Calculated properties

formula & case & functional & effective coordination number of O & mean bond length of O [Å] \\
\hline
polar orthorhombic (Pca21) Hf0.5Zr0.5O2 with Sc on 6.25% of the cation sites and compensating vacancies on 1.56% of the O sites & clamped to the polar phase's (111) plane at -1% biaxial strain, in its own lowest orientation, one quasi-random Hf15Zr15Sc2O63 cell & r2SCAN+rVV10 & 3.4 & 2.128 \\